Simulation summary

[r²SCAN] Ni2 Sn1 Ti2 (space group Cmmm): Re ε_r at 633 nm wavelength = 6.1, imaginary dielectric function ε_2(633 nm) = 25
[r²SCAN] C2 Fe1 Tb1 (space group Amm2): elastic constant C44 = 122 GPa, elastic constant C55 = 74.7 GPa, elastic constant C66 = 80.1 GPa
[r²SCAN] Ba1 P2 Rh2 (space group C2/c): volume-normalized absorption cross section of a small nanosphere in water (400–700 nm) = 20 μm²/μm³, volume-normalized absorption cross section of a small nanosphere in water (700–1350 nm) = 5.8 μm²/μm³
[r2SCAN+U] SrCo3(CO3)4 (space group R3): magnetization = 0.16 T
[r²SCAN] Au1 La4 Zn1 (space group Pnma): E_f = -0.40 eV atom⁻¹
[r2SCAN+rVV10] C8H6EuNO8 (space group P-1): N 2p electron count per atom (filled states) = 2.6, barycentre of the filled part of the N 2p band referenced to the valence band edge E_v = -6.85 eV, H 1s electron count per atom (filled states) = 0.6, barycentre of the filled part of the H 1s band referenced to the valence band edge E_v = -6.03 eV, Eu 5d electron count per atom (filled states) = 1.1, barycentre of the filled part of the Eu 5d band referenced to the valence band edge E_v = -4.18 eV
[r²SCAN] Cu1 Fe1 Ge2 Y1 (space group I-4m2): Cu NQCC (absolute value) = 3.64 MHz, Cu NQR frequency ν_NQR (highest line) = 1.87 MHz, V_zz(Ge) = 7.61 ×10²¹ V/m², asymmetry parameter of the electric field gradient at Ge = 0.71, Ge NQCC (absolute value) = 36.1 MHz, Ge NQR frequency ν_NQR (highest line) = 5.76 MHz
[r²SCAN] Lu4(Te4O10)(SO4)4 (space group P-1): E_above_hull = 0.0 meV per atom, atomization energy per atom = 5.03 eV atom⁻¹, mass density = 5.27 g cm⁻³, SOC-corrected formation energy = -2.071 eV atom⁻¹
[r²SCAN] Ag1 Au5 Sb6 (space group C2/m): dip position in the reflection spectrum = 510 nm, dip reflectance = 72 %
[r2SCAN+rVV10] C16H14O5 (space group P-1): electron effective mass along an axis tilted 25 degrees from [1−10] = 1.8 mₑ, electron effective mass along an axis tilted 15 degrees from [110] = 3.1 mₑ
[r2SCAN + SOC] F4 Hg1 Tl4 (space group I4/m): E_g (r2SCAN+SOC) = 2.11 eV
[r²SCAN] F6 K2 Tc1 (space group P-3m1): ⟨μ_spin(Tc)⟩ including induced moments = 3 μB